Computed values

AuLaPt (C2/m, no. 12) | r²SCAN | mean Bader charge on lanthanum atoms: 1.65 e | mean Bader charge on platinum atoms: -0.99 e | mean Bader charge on gold atoms: -0.66 e
C₃₈H₃₀S₂ (P1̄, no. 2) | r2SCAN+rVV10 | me*: 12.00 m_0
C7H5LaO7S (P-1) | r2SCAN+rVV10 | avg. Bader vol. (La): 17.9 Å³ | avg. Bader vol. (H): 4.9 Å³ | avg. Bader vol. (C): 9.8 Å³ | avg. Bader vol. (O): 15.8 Å³ | avg. Bader vol. (S): 5.2 Å³
B₂GaO₆Sc (R3̄, no. 148) | r²SCAN | mh* (ab plane): 2.0 m_0 | hole effective mass along c: 4.0 m_0
Ba₇N₂Sn₃ (Cmmm, no. 65) | HSE | theoretical Eg (with SOC): 0.00 eV
BaGe₂Mg₄Si (P4/mmm, no. 123) | r²SCAN | C_abs/V of a small sphere in water (400–700 nm): 7.6 μm²/μm³ | C_abs/V of a small sphere in water (700–1350 nm): 1.5 μm²/μm³
AlInSi₂Sr₃ (Imm2, no. 44) | r²SCAN | product of resistivity and electron mean free path along the least favourable axis: 384 ×10⁻¹⁶ Ω m²
K₃NbSe₄ (Pnma, no. 62) | r2SCAN+rVV10 shifted to the HSE06 gap | theoretical onset energy in excess of the band gap Eg: 0.23 eV | E_onset (direct absorption, α = 10/μm): 3.01 eV | α_dir(589 nm): 0.00 per μm | ideal solar cell efficiency for a 0.5 μm thick absorber with direct absorption only: 5.8 %
I₂OTa (C2/m, no. 12) | r2SCAN+rVV10 | hole effective mass along c: 0.82 m_0 | mh* (⊥ bc plane): 2.5 m_0 | effective hole mass parallel to b: 22 m_0
Mg2Co5GaSi2 (P4/mbm) | r²SCAN | cell volume per atom: 13 Å³/atom
AsAu₂PSr₂ (P6̄m2, no. 187) | r²SCAN | formation energy: -1.0 eV atom⁻¹
Ta6MoPd (I4/mmm) | r²SCAN | avg. Bader vol. (Ta): 16.8 Å³ | avg. Bader vol. (Mo): 18.4 Å³ | avg. Bader vol. (Pd): 18.8 Å³